Computed values

In-Ga-O in the amorphous phase (In:Ga at. ratio 1:2), O atom (bonded to 2 In and 2 Ga; 2.68 Å from the defect) at an O vacancy holding one H (charge -1; as H on metal; the missing O was bonded to 3 Ga; nearest metals Ga at 1.9 Å, Ga at 2.2 Å, Ga at 2.5 Å, Ga at 2.5 Å and Ga at 2.9 Å) by LAK on r2SCAN geometries (remark: such values missed their lab check; a learned potential made the glass; metals trap two of the electrons, and in HSE06 such forms are almost never as stable as charge +1; includes a lasting rearrangement of the glass) => nuclear quadrupole coupling constant C_Q of ¹⁷O -1.77 MHz
In-Zn-O in the amorphous phase (In:Zn at. ratio 1:2), O atom (bonded to 3 In and 1 Zn; 3.78 Å from the defect) at an O vacancy (charge +2; the missing O was bonded to 2 In and 2 Zn; nearest metals Zn at 2.2 Å, In at 2.5 Å, In at 2.6 Å, Zn at 2.7 Å and Zn at 3.1 Å) by HSE06 on r2SCAN geometries (remark: such values missed their lab check; a learned potential made the glass) => nuclear quadrupole coupling constant C_Q of ¹⁷O -1.60 MHz
amorphous In-Ga-Zn-O (In:Ga:Zn = 1:3:6), O atom (bonded to 2 Ga and 1 Zn; 3.35 Å from the defect) at an O vacancy holding one H (charge -1; as H on metal; the missing O was bonded to 1 Ga and 3 Zn; nearest metals Zn at 1.5 Å, Ga at 1.7 Å, Zn at 2.0 Å, Zn at 2.3 Å and Ga at 3.5 Å) by HSE06 on r2SCAN geometries (remark: such values missed their lab check; a learned potential made the glass; metals trap two of the electrons, and in HSE06 such forms are almost never as stable as charge +1) => nuclear quadrupole coupling constant C_Q of ¹⁷O 5.87 MHz
amorphous In-Ga-Zn-O (In:Ga:Zn = 3:1:1), O atom (neighbours Zn at 1.94 Å (which has 3 O), Zn at 2.10 Å (4 O), In at 2.11 Å (5 O), In at 2.12 Å (5 O); 3.13 Å from the defect) at an O vacancy holding one H (charge +1; as H on metal; the missing O was bonded to 3 In and 1 Zn; nearest metals In at 2.1 Å, In at 2.2 Å, Zn at 2.6 Å, In at 2.7 Å and Zn at 2.9 Å) by r2SCAN (remark: such values missed their lab check; a learned potential made the glass) => nuclear quadrupole coupling constant C_Q of ¹⁷O -2.31 MHz, quadrupolar asymmetry parameter ηQ 0.60
amorphous In-Ga-Zn-O (In:Ga:Zn = 2:1:3), O atom (bonded to 2 In and 2 Zn; 2.61 Å from the defect) at an O vacancy holding two H (charge +2; as one H on metal and a hydroxyl; the missing O was bonded to 3 In and 1 Zn; nearest metals In at 2.1 Å, In at 2.1 Å, Zn at 2.5 Å, In at 2.6 Å and Zn at 3.2 Å) by r2SCAN (remark: such values missed their lab check; a learned potential made the glass) => nuclear quadrupole coupling constant C_Q of ¹⁷O -3.13 MHz, quadrupolar asymmetry parameter ηQ 0.83
In-Zn-O in the amorphous phase (In:Zn at. ratio 1:5), O atom (bonded to 4 Zn; 2.83 Å from the defect) at an O vacancy with one H 4.0 Å away (charge -1; as H on metal; the missing O was bonded to 4 Zn; the metals nearest to the vacant site are In at 1.9 Å, Zn at 2.0 Å, Zn at 2.0 Å, Zn at 2.0 Å and In at 3.2 Å) by r2SCAN (remark: such values missed their lab check; a learned potential made the glass; it may ionize in a larger cell; metals trap two of the electrons, and in HSE06 such forms are almost never as stable as charge +1) => nuclear quadrupole coupling constant C_Q of ¹⁷O 2.41 MHz, quadrupolar asymmetry parameter ηQ 0.55
In-Ga-O in the amorphous phase (In:Ga at. ratio 1:1), O atom (bonded to 2 In and 2 Ga at 2.00 to 2.36 Å), undefected host, quenched structure no. 6 by r2SCAN (remark: such values missed their lab check; a learned potential made the glass) => nuclear quadrupole coupling constant C_Q of ¹⁷O -3.43 MHz, quadrupolar asymmetry parameter ηQ 0.87
amorphous In-Ga-Zn oxide (In:Ga:Zn = 5:1:6), O atom (bonded to 1 In, 1 Ga and 1 Zn; to 2 In, 1 Ga and 1 Zn without the defect; 3.84 Å from the defect) at interstitial H (charge +1; as a hydroxyl; nearest metals In at 2.6 Å, Zn at 2.7 Å, In at 2.8 Å, In at 2.8 Å and Ga at 2.9 Å) by r2SCAN (remark: such values missed their lab check; a learned potential made the glass) => nuclear quadrupole coupling constant C_Q of ¹⁷O 3.91 MHz, quadrupolar asymmetry parameter ηQ 0.43
amorphous Ga-Zn oxide (Ga:Zn = 2:1), O atom (bonded to 2 Ga; 3.48 Å from the defect) at interstitial H (charge -1; as a hydroxyl; nearest metals Ga at 2.5 Å, Ga at 2.5 Å, Ga at 2.6 Å, Ga at 3.0 Å and Ga at 3.1 Å) by HSE06 on r2SCAN geometries (remark: such values missed their lab check; a learned potential made the glass; metals trap two of the electrons; includes a lasting rearrangement of the glass) => nuclear quadrupole coupling constant C_Q of ¹⁷O -5.63 MHz
amorphous In-Ga-Zn-O (In:Ga:Zn = 3:2:1), O atom (bonded to 3 In and 1 Zn; 2.86 Å from the defect) at an O vacancy (charge 0; the missing O was bonded to 1 In, 1 Ga and 1 Zn; nearest metals In at 1.8 Å, Ga at 2.5 Å, Zn at 2.6 Å, Zn at 2.7 Å and In at 3.3 Å) by LAK on r2SCAN geometries (remark: such values missed their lab check; a learned potential made the glass; it may ionize in a larger cell) => nuclear quadrupole coupling constant C_Q of ¹⁷O 2.87 MHz
amorphous In2O3, O atom (bonded to 4 In; 3.36 Å from the defect) at an O vacancy holding one H (charge +1; as H on metal; the missing O was bonded to 4 In; nearest metals In at 2.3 Å, In at 2.4 Å, In at 2.5 Å, In at 2.5 Å and In at 3.0 Å) by HSE06 on r2SCAN geometries (remark: such values missed their lab check; a learned potential made the glass) => nuclear quadrupole coupling constant C_Q of ¹⁷O 1.90 MHz
In-Ga-O in the amorphous phase (In:Ga at. ratio 2:1), O atom (bonded to 2 In and 1 Ga at 1.85 to 2.14 Å) (the lower in coupling of 2 such), undefected host, quenched structure no. 4 by r2SCAN (remark: such values missed their lab check; a learned potential made the glass) => nuclear quadrupole coupling constant C_Q of ¹⁷O 2.73 MHz, quadrupolar asymmetry parameter ηQ 0.45
amorphous Ga-Zn oxide (Ga:Zn = 5:1), O atom (bonded to 3 Ga; 3.15 Å from the defect) at interstitial H (charge +1; as a hydroxyl; nearest metals Ga at 2.4 Å, Ga at 2.4 Å, Ga at 2.8 Å, Ga at 3.0 Å and Ga at 3.1 Å) by HSE06 on r2SCAN geometries (remark: such values missed their lab check; a learned potential made the glass) => nuclear quadrupole coupling constant C_Q of ¹⁷O 4.96 MHz
amorphous InGaZnO4 of low density (5.53 g/cm³), O atom (bonded to 2 In and 2 Zn; 3.53 Å from the defect) at an O vacancy with one H 2.7 Å away (charge -1; as H on metal; the missing O was bonded to 1 Ga and 2 Zn; the metals nearest to the vacant site are Ga at 1.4 Å, Zn at 1.8 Å, Ga at 2.9 Å, Zn at 3.4 Å and Ga at 3.7 Å) by HSE06 on r2SCAN geometries (remark: such values missed their lab check; a learned potential made the glass; metals trap two of the electrons, and in HSE06 such forms are almost never as stable as charge +1) => nuclear quadrupole coupling constant C_Q of ¹⁷O -3.62 MHz
amorphous Ga2O3, O atom (bonded to 3 Ga; 2.65 Å from the defect) at an O vacancy holding one H (charge -1; as H on metal; the missing O was bonded to 3 Ga; nearest metals Ga at 1.6 Å, Ga at 1.9 Å, Ga at 2.1 Å, Ga at 3.2 Å and Ga at 3.4 Å) by r2SCAN (remark: such values missed their lab check; a learned potential made the glass; metals trap two of the electrons) => nuclear quadrupole coupling constant C_Q of ¹⁷O 5.17 MHz, quadrupolar asymmetry parameter ηQ 0.17
amorphous In-Ga-Zn-O (In:Ga:Zn = 3:1:2), O atom (neighbours Ga at 1.95 Å (which has 4 O), In at 2.15 Å (5 O), In at 2.17 Å (6 O), Zn at 2.28 Å (4 O); 2.02 Å from the defect) at an O vacancy holding one H (charge -1; as H on metal; the missing O was bonded to 1 In and 2 Zn; nearest metals Zn at 1.8 Å, Zn at 2.0 Å, In at 2.1 Å, In at 3.3 Å and Ga at 3.4 Å) by r2SCAN (remark: such values missed their lab check; a learned potential made the glass; it may ionize in a larger cell; metals trap two of the electrons, and in HSE06 such forms are almost never as stable as charge +1) => nuclear quadrupole coupling constant C_Q of ¹⁷O 2.50 MHz, quadrupolar asymmetry parameter ηQ 0.63
In-Zn-O in the amorphous phase (In:Zn at. ratio 5:1), O atom (bonded to 4 In; 3.69 Å from the defect) at an O vacancy holding one H (charge +1; as H on metal; the missing O was bonded to 3 In and 1 Zn; nearest metals In at 1.8 Å, In at 2.0 Å, Zn at 2.2 Å, In at 2.4 Å and In at 3.4 Å) by HSE06 on r2SCAN geometries (remark: such values missed their lab check; a learned potential made the glass; includes a lasting rearrangement of the glass) => nuclear quadrupole coupling constant C_Q of ¹⁷O 2.90 MHz
Ga-Zn-O in the amorphous phase (Ga:Zn at. ratio 1:1), O atom (bonded to 1 Ga and 2 Zn; 3.18 Å from the defect) at an O vacancy holding one H (charge -1; as H on metal; the missing O was bonded to 1 Ga and 2 Zn; nearest metals Ga at 1.7 Å, Zn at 2.0 Å, Zn at 2.3 Å, Zn at 2.8 Å and Ga at 3.6 Å) by HSE06 on r2SCAN geometries (remark: such values missed their lab check; a learned potential made the glass; it may ionize in a larger cell; metals trap two of the electrons) => nuclear quadrupole coupling constant C_Q of ¹⁷O 5.17 MHz
In-Ga-O in the amorphous phase (In:Ga at. ratio 1:5), O atom (bonded to 4 Ga; to 3 Ga without the defect; 3.89 Å from the defect) at interstitial H (charge +1; as a hydroxyl; nearest metals Ga at 2.4 Å, Ga at 2.5 Å, Ga at 2.9 Å, In at 3.0 Å and Ga at 3.1 Å) by r2SCAN (remark: such values missed their lab check; a learned potential made the glass; includes a lasting rearrangement of the glass) => nuclear quadrupole coupling constant C_Q of ¹⁷O 2.93 MHz, quadrupolar asymmetry parameter ηQ 0.33
In-Zn-O in the amorphous phase (In:Zn at. ratio 2:1), O atom (bonded to 3 In and 1 Zn at 1.99 to 2.31 Å), undefected host, quenched structure no. 8 by r2SCAN (remark: such values missed their lab check; a learned potential made the glass; the sign means little, as η is near 1) => nuclear quadrupole coupling constant C_Q of ¹⁷O 2.54 MHz, quadrupolar asymmetry parameter ηQ 0.97
amorphous In-Ga-Zn-O (In:Ga:Zn = 2:3:1), O atom (bonded to 1 In, 1 Ga and 1 Zn; 2.77 Å from the defect) at an O vacancy holding one H (charge +1; as H on metal; the missing O was bonded to 1 In, 1 Ga and 1 Zn; nearest metals In at 1.7 Å, Zn at 2.1 Å, Ga at 2.4 Å, In at 3.2 Å and In at 3.4 Å) by r2SCAN (remark: such values missed their lab check; a learned potential made the glass; includes a lasting rearrangement of the glass) => nuclear quadrupole coupling constant C_Q of ¹⁷O 3.87 MHz, quadrupolar asymmetry parameter ηQ 0.51
amorphous In-Ga-Zn oxide (In:Ga:Zn = 1:4:1), O atom (bonded to 1 In and 2 Ga; 3.08 Å from the defect) at an O vacancy (charge +2; the missing O was bonded to 3 Ga; nearest metals Ga at 2.3 Å, Ga at 2.3 Å, Ga at 2.9 Å, Zn at 3.0 Å and Ga at 3.0 Å) by HSE06 on r2SCAN geometries (remark: such values missed their lab check; a learned potential made the glass; includes a lasting rearrangement of the glass) => nuclear quadrupole coupling constant C_Q of ¹⁷O 6.03 MHz
amorphous In-Ga-Zn-O (In:Ga:Zn = 1:3:2), O atom (bonded to 2 Ga and 1 Zn at 1.84 to 1.98 Å), undefected host, quenched structure no. 8 by r2SCAN (remark: such values missed their lab check; a learned potential made the glass) => nuclear quadrupole coupling constant C_Q of ¹⁷O 5.65 MHz, quadrupolar asymmetry parameter ηQ 0.59
amorphous In-Ga-Zn oxide (In:Ga:Zn = 1:1:2), O atom (bonded to 3 In; 3.31 Å from the defect) at an O vacancy with one H 2.4 Å away (charge -1; as H on metal; the missing O was bonded to 1 In, 1 Ga and 2 Zn; the metals nearest to the vacant site are Zn at 1.5 Å, Zn at 1.6 Å, In at 2.0 Å, Ga at 3.0 Å and Ga at 3.6 Å) by LAK on r2SCAN geometries (remark: such values missed their lab check; a learned potential made the glass; it may ionize in a larger cell; metals trap two of the electrons, and in HSE06 such forms are almost never as stable as charge +1; includes a lasting rearrangement of the glass) => nuclear quadrupole coupling constant C_Q of ¹⁷O 3.09 MHz